Computed values

[DFT (r2SCAN)] Fe3Se4 (P-1): nearest neighbours (Fe–Se) = 2.37 Å
[r²SCAN+rVV10] RbLiSnCl4 (rubidium lithium tin chloride) (P2_1/m): mean Bader basin volume (Rb) = 28.9 Å³, mean Bader basin volume (Li) = 3.3 Å³, mean Bader basin volume (Sn) = 23.6 Å³, mean Bader basin volume (Cl) = 33.9 Å³
[DFT (r2SCAN)] TiMo (Cmmm): nearest neighbours (Ti–Mo) = 2.66 Å
[DFT (r2SCAN)] MnScInS4 (Imma): elastic constant (C44) = 37.7 GPa, elastic constant (C55) = 37.6 GPa, elastic constant (C66) = 16.9 GPa
[r²SCAN+rVV10] AuCs4SF (I4mm): electron mass (in the ab plane) = 0.56 m_e
[DFT (r2SCAN)] BaCaAl4 intermetallic (P-3m1): interband ε2 (3 eV) = 13, interband ε2 (5 eV) = 4.5
[r²SCAN+U] Sr2ScMoO6 (strontium scandium molybdenum oxide) (P-1): mean Bader charge (Sr) = 1.63 e, mean Bader charge (Sc) = 2.09 e, mean Bader charge (Mo) = 2.66 e, mean Bader charge (O) = -1.33 e
[r²SCAN+rVV10] Cs2Hg2SnBr4 (I4/mmm): wavelength (dip in reflectance) = 610 nm, reflectance (dip in reflectance) = 15 %
[DFT (r2SCAN)] LaRuAl4 intermetallic (Pmma): mean interband ε2 from 800 to 2500 nm = 22
[DFT (r2SCAN)] Lu4B3C4 (P-1): mean interband ε2 from 800 to 2500 nm = 10
[DFT (r2SCAN)] BaCaZn10 intermetallic (Pmmm): colour CIELAB (L*) = 85, colour CIELAB (a*) = -2, colour CIELAB (b*) = -1, colour CIELAB (C*) = 3
[DFT (r2SCAN)] LaLuS3 (Cmcm): volume = 24 Å³ per atom
[r²SCAN+rVV10] K2Sb2Se3S (P1): elastic constant (C24) = -0.9 GPa, elastic constant (C25) = -0.6 GPa, elastic constant (C26) = 1.8 GPa, elastic constant (C34) = -4.4 GPa, elastic constant (C35) = -2.6 GPa, elastic constant (C36) = 3.8 GPa
[DFT (r2SCAN)] MoLaBO6 (P2_1): electron density of states mass = 7.2 m_e, effective density of conduction states at 300 K = 4.9e+20 per cm³, distance to the next conduction band = 0.00 eV, hole mass = 4.7 m_e, hole density of states mass = 6.8 m_e, effective density of valence states at 300 K = 4.5e+20 per cm³
[DFT (r2SCAN)] ZrNi15Sb4 (zirconium nickel antimonide) (P4/mmm): states at the Fermi level per eV per atom of its element (Zr 4d) = 0.29, states at the Fermi level per eV per atom of its element (Ni 3d) = 0.79, states at the Fermi level per eV per atom of its element (Sb 5s) = 0.019, states at the Fermi level per eV per atom of its element (Sb 5p) = 0.58
[r²SCAN + SOC] BiAlO3 (bismuth aluminum oxide) (Pmc2_1): r2SCAN gap with the coupling = 2.65 eV